Simulation summary

formula & system & method & bond length from In to the ligand's sulfuryl O [Å] & shortest bond distance between indium and an aqua ligand [Å] & maximum In–O(water) bond length [Å] \\
\hline
aqueous [In(HSO4)(H2O)5]²⁺ & octahedral, singlet, ligand bound by 1 sulfuryl O, protonated at sulfuryl O; ligand, in any protonation state: sulfate & B3LYP-D4/C-PCM with no outer waters & 2.188 & 2.190 & 2.206 \\